Computed values

Calculations on F-43m BAs(110) on Amm2 BaTiO3(100), fit 3 with r2SCAN+rVV10 with HSE06 band edges yield a barrier height for holes going from BAs to BaTiO3 of 2.70 eV and a barrier height for electrons going from BaTiO3 to BAs of 0.938 eV.
Calculations on the SrTe(100)/PtF4(100) heterojunction with r2SCAN+rVV10 with HSE06 band edges yield a barrier height for holes going from SrTe to PtF4 of 1.78 eV and a barrier height for electrons going from PtF4 to SrTe of 0.675 eV.
Calculations on the Bi2O2Se(101)/CeO2(111) heterojunction with r2SCAN+rVV10 with HSE06 band edges yield a barrier height for holes going from Bi2O2Se to CeO2 of 2.20 eV and a barrier height for electrons going from CeO2 to Bi2O2Se of -0.325 eV.
Calculations on the PbTe(110)/Na2S(110) heterojunction, lattice match 2 with r2SCAN+rVV10 with HSE06 band edges yield a barrier height for holes going from PbTe to Na2S of 1.84 eV and a barrier height for electrons going from Na2S to PbTe of -1.36 eV.
With r2SCAN+rVV10 with HSE06 band edges, we obtain for the Ge(110)/BAsO4(100) heterojunction a barrier height for holes going from Ge to BAsO4 of 6.27 eV and a barrier height for electrons going from BAsO4 to Ge of 0.192 eV.
Calculations on the RbTbS2(0001)/InP(111)A heterojunction, lattice match 3 with r2SCAN+rVV10 with HSE06 band edges (remark: 4f levels left out) yield a barrier height for holes going from RbTbS2 to InP of 0.878 eV and a barrier height for electrons going from InP to RbTbS2 of 2.62 eV.
With r2SCAN+rVV10 with HSE06 band edges, we obtain for the NaYS2(10-14)/BaSnO3(100) heterojunction a barrier height for holes going from NaYS2 to BaSnO3 of 1.64 eV and a barrier height for electrons going from BaSnO3 to NaYS2 of 2.24 eV.
With r2SCAN+rVV10 with HSE06 band edges, we obtain for the La2O2S(0001)/HfS2(0001) heterojunction a barrier height for holes going from La2O2S to HfS2 of 1.02 eV and a barrier height for electrons going from HfS2 to La2O2S of 3.26 eV.